DFT results

* tantalum vacancy defect in the amorphous phase of Ni₅₀Ta₅₀, mean over sites: RPBE on r2SCAN geometries (remark: not checked against measurements; a learned potential made the glass; only 2 sites gave a value; sites were chosen for an easy hop of the host's atom) migration barrier for a neighbouring Ta atom jumping into the vacancy 0.21 eV
* alpha-Al2O3 in R-3c, Cl on O's site next to Zn on Al's site, in its lowest form at each charge: DD-r2SCAN (remark: not checked against measurements) Ω_rel at q = 0 15.8 Å³, rate of change of formation energy with (001) in-plane biaxial tensile strain at charge 0 -443 meV/%, rate of change of the formation energy with uniaxial-stress tensile strain along [100], q = 0, lowest value over orientations -169 meV/%, dE_f/dε for uniaxial stress ∥ [100] (ε > 0 in tension, q = 0, max. over orientations) -134 meV/%
* aminated monoclinic HfO2(001), with 3.8 bridging NH2 and 3.8 bridging OH per nm², recoil ejection of O from the surface, kick along the outward normal to the O atom, which has 2 O-Hf bonds to the surface and lies 1.25 Å below the highest atom, 1.06 nm² cell at 0 K: HSE06 on r2SCAN geometries (remark: not checked against measurements) energy to remove a neutral O atom to infinity without relaxation 9.31 eV
* monoclinic ZrO2 in P21/c, F on O's site next to Y on Zr's site, charge -1, spin 1/2, on the O site with 3 Zr at a mean 2.09 Å, about C1 symmetry, nucleus: Zr with 6 O at 2.09 to 2.30 Å and 1 F at 2.18 Å, with the most spin: PBEsol on HSE06 geometries (remark: hardly checked against measurements for such a metal; the orbital term is left out, and may be large; the isotropic part lacks core polarization) Zr-91 spin-dipolar hyperfine constant A_dip (A∥ = A_iso + 2A_dip) -8.74 MHz
* (101) face of alpha-cristobalite (SiO₂) bearing 4.9 fluorine atoms per square nanometer, C atom (bonded to 3 H and N; C-N 1.48 Å) of intact adsorbed Hf(NEtMe)4, coverage 0.61 per nm²: HSE06 ΔSCF on r2SCAN+rVV10 geometries (remark: its lab check passed, but had no case like this) BE(C 1s) relative to E_vac of the surface prior to adsorption (single-line experimental calibration) 291.67 eV
* amorphous InZnO_x (In/Zn = 2/1), Zn atom (bonded to 4 O at 1.91 to 2.03 Å), defect-free, quenched sample 6: r2SCAN with semicore states (remark: such values missed their lab check; a learned potential made the glass; the sign means little, as η is near 1) zinc-67 quadrupolar coupling C_Q -18.0 MHz
* an extra Sb atom in amorphous SiBCN with 8% H, mean over cells' lowest sites: r2SCAN+rVV10 on r2SCAN geometries (remark: not checked against measurements; the glass is a bond-switching model; the guest binds to a flaw of the glass in some cells; inside a band) (4+/3+) defect level above the top of the valence band -1.37 eV
* Ge diffusion in bulk Rh: RPBE (remark: the same calculation in r2SCAN missed its lab check) Q (formation + migration) 2.86 eV
* 4H-SiC in P63mc, Be on Si's site next to interstitial O, 4H polytype, charge -1, spin 1/2, on the quasi-cubic site of Si, about Cs symmetry, nucleus: Si with 1 O at 1.67 Å and 3 C at 1.83 to 1.87 Å, 2.49 Å from the atom with the most spin: HSE06 integrated spin magnetization in the atom's Voronoi volume 0.015 electrons, s-projected spin magnetization within the atom's PAW sphere 0.005 electrons, atomic p spin population ρp (PAW sphere) 0.003 electrons, d-orbital spin population in the atom's PAW sphere 0.006 electrons
* H/NiAl(110) (Al/Ni termination, I precoverage 7.5 nm⁻²), 0.94 nm² cell: rev-vdW-DF2 net Bader charge of the adsorbate -0.42 e, adsorption-induced work function change 0.02 eV, highest harmonic vibrational frequency of the adsorbate 1262 cm⁻¹
* breaking of the Si-O bond in a cluster model of SiO₂, Si(OH)F₂-OSiH₃, on reaction with HF in the aqueous phase, no further explicit waters, etchant at 1 mol/L, an alternative to the lowest path found, associative path: PBE0-D3(BJ)/SMD//B3LYP-D4 (remark: this method missed its lab check) maximum Gibbs energy rise from the reactants or any minimum to a later transition state at 25 °C 99.7 kJ mol⁻¹
* zinc-blende GaAs in F-43m, interstitial B, charge -1, no free-carrier scattering, 1e20 defects/cm³: r2SCAN + T-matrix and Boltzmann transport (remark: this method missed its lab check on dopants that give free carriers; the defect's scattering is probably a little low) kL (T = 200 K) 20.2 W/(m K), kL (T = 400 K) 12.8 W/(m K), kL (T = 600 K) 9.64 W/(m K)
* amorphous InZnO_x (In/Zn = 1/3), O atom (bonded to 2 In and 2 Zn; 3.15 Å from the defect) (the lower in shift of 2 such) at an O vacancy holding one H (charge -1; as H on metal; the missing O was bonded to 2 In and 1 Zn; nearest metals Zn at 1.9 Å, In at 2.1 Å, In at 2.2 Å, Zn at 2.6 Å and Zn at 2.9 Å): r²SCAN (remark: not checked against measurements; a learned potential made the glass; it may ionize in a larger cell; metals trap two of the electrons, and in HSE06 such forms are almost never as stable as charge +1; without the cell's charged background, about 0.2 eV higher per unit of positive charge; with the core hole its sign may differ) O 1s BE shift (initial state only) vs. mean O BE of the defect-free film 0.23 eV, O 1s binding energy shift without final-state effects, relative to the same atom in the absence of the defect 0.11 eV
* otherwise clean GaN(10-10), reaction GaCl3(g) + NH2* → NH(GaCl2)* + HCl(g) (exchange with a surface group; the two bonds swap partners) at a surface Ga atom, a neighbouring N bears H, 1.32 nm² cell: r2SCAN+rVV10 zero-point correction to E_ads before reaction 0.09 eV
* bimolecular gas-phase exchange SiHCl₃ + In(CH₃)₃ → SiCl₃CH₃ + InH(CH₃)₂: r2SCAN-D4//ωB97X-D3(BJ) (remark: not checked against measurements) molar reaction enthalpy ΔrH at T = 298 K -45.3 kJ mol⁻¹
* Si-N bond-breaking reaction in wet etching of silicon nitride by aqueous H₃PO₄ plus H₃O⁺ (cluster model Si(NHSiH₃)₂(NH₂)-NHSiH₃), 3 further explicit waters, etchant at 1 mol/L, its parts already together, associative path: ωB97M-V/SMD//B3LYP-D4 (remark: this method missed its lab check; the change with temperature is unreliable; ωB97M-V's Si-N barriers are far below those from measured etch rates) maximum Gibbs energy rise from the reactants or any minimum to a later transition state at 80 °C 42.4 kJ mol⁻¹, lg(k/s⁻¹) per bond from Eyring theory at 80 °C and c(preassociated etchant) = 1 mol/L 6.6, maximum Gibbs energy rise from the reactants or any minimum to a later transition state at 160 °C 46.5 kJ mol⁻¹, lg(k/s⁻¹) per bond from Eyring theory at 160 °C and c(preassociated etchant) = 1 mol/L 7.3
* clean (110) surface of molybdenum, surface Mo atom (bonded to 10 Mo, and to Cl of the adsorbate; level with the adsorbate-free surface's top heavy atom; one of 3 alike) beside intact adsorbed WOCl4, coverage 0.89 per nm²: RPBE ΔSCF on r2SCAN+rVV10 geometries (remark: its lab check passed, but had no case like this; partly dissociated, with a bond stretched by over 18%; at best metastable, as a reacted form is lower) Mo 3d5/2 binding energy (referenced to the Fermi level, calibrated to one measured line) 227.77 eV, EB(Mo 3d5/2) − EB(substrate Mo 3d5/2) -0.13 eV
* Rh in place of one Ta atom 3.7 Å below the N-terminated ε-TaN(10-11) surface: r2SCAN+rVV10 on rescaled rev-vdW-DF2 geometries (remark: the same calculation in rev-vdW-DF2 missed its lab check on pure metals; metastable, as a structure with a displaced host atom lies lower) energy to replace one tantalum atom with rhodium using the elemental solids as reservoirs 4.53 eV
* anatase TiO2 (I41/amd) with H on 1.56% of the O sites (9.1×10²⁰ cm⁻³), periodic array of neutral dopants, at the undoped r2SCAN lattice: r²SCAN (remark: not checked against measurements) shift of the Fermi level relative to the conduction band edge due to spin-orbit coupling (rigid-band undoped host, same electron count) 0.000 eV
* reduced-density amorphous InGaZnO₄ (ρ = 5.24 g cm⁻³), O atom (neighbours Ga at 1.81 Å (which has 4 O), Zn at 1.93 Å (4 O), Zn at 1.95 Å (4 O)), defect-free, quenched sample 5, 1 eV broadening, energy scale calibrated to ZnO's measured peak: LAK with a full core hole on r2SCAN geometries (remark: not checked against measurements; a learned potential made the glass) maximum cross-section σ_max of the 1st of 3 O K-edge absorption peaks 0.80 Mb, X-ray absorption cross-section σ at the 2nd of 3 O K-edge peaks 0.91 Mb, σ_peak (O K-edge XAS, peak 3 of 3) 0.88 Mb
* Ir(cod)Cp adsorbed on Ir(211) precovered with 1.6 (Cp) per nm², 1.82 nm² cell, cod: 1,5-cyclooctadiene: rev-vdW-DF2 nearest-neighbor distance from adsorbate Ir to surface Ir 2.66 Å, minimum adsorbate–surface C–Ir distance 2.12 Å, d_max(Ir-C) within the adsorbate 2.22 Å, longest C–C bond in the adsorbed species 1.55 Å
* YAG (yttrium aluminium garnet) in Ia3̄d, No. 230, Pd on the Al site, on the 16a site with 6 O neighbours at a mean 1.92 Å: DD-RSH-CAM (remark: a further charge may be stable) max. stable charge state q 1 e, minimum stable charge state -3 e
* hexagonal titanium in P6₃/mmc, No. 194, free-standing (101̄0) slab, 1.27 nm thick,, 10 atomic layers, both faces Ti-terminated and cut 0.85 Å above the next layer, 300 K, current along [1-210]: PBEsol on rescaled r2SCAN geometries (remark: not checked against measurements; functionals differ widely on its moments) width-normalized ballistic conductance at ΔEF = -0.2 eV 10.0 G₀/nm, width-normalized ballistic conductance at ΔEF = -0.1 eV 12.3 G₀/nm, width-normalized ballistic conductance at ΔEF = +0.1 eV 13.7 G₀/nm, width-normalized ballistic conductance at ΔEF = +0.2 eV 16.3 G₀/nm
* bixbyite diindium trioxide in Ia3̄, No. 206, Ir on the In site, charge +3, spin 3/2, on the In site with 6 O at a mean 2.18 Å, about S6 symmetry, nucleus: In with 6 O at 2.12 to 2.26 Å, 6.12 Å from the atom with the most spin, mean of 6 alike: r2SCAN on HSE06 geometries e²Qq/h of ¹¹⁵In 100 MHz, integrated spin magnetization in the atom's Voronoi volume 0.000 electrons
* fluorinated β-Ga₂O₃(010) with 11.6×10¹⁴ F/cm², ligand transfer F* + SOCl2 → Cl* + SOFCl, which hands Cl to a top Ga atom (originally bonded to 3 F and 2 O), 1.37 nm² cell: RPBE//r2SCAN+rVV10 (remark: not checked against measurements; the surface is metastable, as it has a lower form) energy of adsorption before the reaction step (negative if bound) 0.02 eV, net reaction energy including product desorption, relative to the separated reactants -0.12 eV, ΔE from separated reactants to adsorbed products, prior to desorption 0.34 eV, desorption energy of the gaseous reaction product -0.46 eV, ΔE (separated reactants → separated products, most stable surface structure found) -0.21 eV
* amorphous In-Zn oxide (In:Zn = 1:1), O atom (bonded to 3 In and 1 Zn at 1.95 to 2.21 Å), defect-free, quenched sample 6: LAK on r2SCAN geometries (remark: such values missed their lab check; a learned potential made the glass) oxygen-17 quadrupolar coupling C_Q 1.77 MHz
* the reaction CF* → C* + F* on Ru(0001) precovered with 5.9 N per nm², 1.02 nm² cell: optB88-vdW//rev-vdW-DF2 (remark: not checked against measurements) ΔE_rxn (species adsorbed separately) 0.42 eV
* H–Si(100)(2×1) with one Si–H bond per dimer atom, surface Si atom (bonded to 2 H and 2 Si; 0.1 Å above the adsorbate-free surface's top heavy atom) beside adsorbed atomic H, coverage 0.85 per nm²: r2SCAN on r2SCAN+rVV10 geometries (remark: a bond of the surface opens) ground-state Bader charge of Si 1.17 e, Si Bader charge (core-hole state, incl. hole charge) 0.04 e
* polar o-ZrO₂ with 12.5% of the cations replaced by Y and 3.12% of the O sites left vacant as compensation, (001) film at -2% biaxial strain, one quasi-random Zr28Y4O62 cell, single domain, axis 1 the long one and 3 along the polarization as counted from fluorite: r²SCAN (remark: not checked against measurements; a more distorted form of the stress-free polar phase is lower; linear only in small strains; functionals disagree widely) piezoelectric coefficient e33 0.29 C/m²
* O3≡Si• dangling bond near the SiO₂/Si₀.₅Ge₀.₅(001) interface, with the Si₀.₅Ge₀.₅ pseudomorphically strained to Si, 3.6 Å into the amorphous SiO2 from interface 2, total charge 0, reaction: Si-Cl + H2O → Si-OH + HCl: r²SCAN (remark: one path at one site in one model; not checked against measurements) reverse activation energy 1.34 eV
* adsorbed Si₂H₆ on the Ni-terminated δ-phase Ni₂Si(100) slab (lattice parameters b < a < c) with a preadsorbed PF₃ coverage of 2.9 nm⁻², 1.05 nm² cell: rev-vdW-DF2 (remark: this method missed its lab check on clean surfaces; the layer rearranges into a higher form than its reference, and a lower one may exist; it may split as it lands) surface binding energy of the adsorbate, Eb (negative if bound) -2.73 eV, coverage-induced change in adsorption energy from the clean surface (positive if weaker) 0.27 eV
* amorphous GaZnO_x (Ga/Zn = 1/2), O atom (bonded to 3 Zn; 2.78 Å from the defect) at interstitial H (charge +1; as a hydroxyl; nearest metals Zn at 2.4 Å, Zn at 2.4 Å, Zn at 2.4 Å, Ga at 2.6 Å and Zn at 2.8 Å): r²SCAN (remark: such values missed their lab check; a learned potential made the glass; includes a lasting rearrangement of the glass) oxygen-17 quadrupolar coupling C_Q 3.73 MHz, electric field gradient asymmetry parameter 0.49